Ba4OSe3 in Pmm2 / r2SCAN+rVV10 / mean atoms-in-molecules (AIM) basin volume for Ba: 28.5 Å3 / mean atoms-in-molecules (AIM) basin volume for O: 24.0 Å3 / mean atoms-in-molecules (AIM) basin volume for Se: 41.7 Å3